Computed values

compound  case  method  remark  ε(+3/+2) above E_V of bixbyite In₂O₃ [eV]  ε(+2/+1) above E_V of bixbyite In₂O₃ [eV]
carbon in place of oxygen plus added hydrogen close to where amorphous Al₂O₃ meets the (001) surface of bixbyite-phase In₂O₃  0.4 Å into the amorphous Al2O3 from interface 1  HSE06  one site in one model; one charge is only metastable; includes a wider rearrangement of the stack; this method missed its lab check  3.00  2.84